DFT results

TASK run on C_O with an additional H near the a-SiO2/a-InGaZnO4 interface, model 2, 1.9 Å from interface 1 on the amorphous InGaZnO4 side (remark: one site in one model; a metastable level in HSE06; the glass itself may hold the carrier; its depth differs with its charge; the same calculation in HSE06 missed its lab check) finished: (+1/0) charge transition level above the VBM of amorphous InGaZnO4 = 1.71 eV